Formula & Symmetry & Method & Result \\
\hline
Li2MgZnN2 & R3m & GGA-PBEsol & E$_{form}$ -0.52 eV/atom \\
Be3ZnS2Se2 & R3m & GGA-PBEsol & lowest optical phonon frequency at Γ (imaginary shown as negative) 58.89 cm-1; mean clamped-ion dielectric constant 6.026; mean long-wavelength refractive index 2.455; birefringence Δn (n$_e$ − n$_o$) 0.018 \\
Y$_2$TaVO$_8$ & I$\bar{4}$m2 & DD-RSH-CAM & computed band-gap energy 6.56 eV \\
TiAuGa$_2$ & P4/mmm & GGA-PBEsol & Θ$_D$ (elastic) 305.8 K \\